Simulation summary

According to DFT-r2SCAN, a (0 0 1) slab of ε-FeSi-type NiSi (6.8 Å thick layer) has a DOS near EF (about ±0.2 eV) of 0.367 states/eV per atom. At the DFT-PBEsol level, CoPt2NiSi2 (R3m, rhombohedral) shows a DOS near EF (about ±0.2 eV) of 0.329 states/eV per atom. At the DFT (LDA) level, TiTaSi4 (Amm2, orthorhombic) shows a DOS near EF (about ±0.2 eV) of 0.445 states/eV per atom. According to WC, a (100) film of CaPd2As2 (about 9 Å thick (on the ordered crystal's own axes)) (remark: doubtful) has a DOS near EF (about ±0.2 eV) of 0.439 states/eV per atom.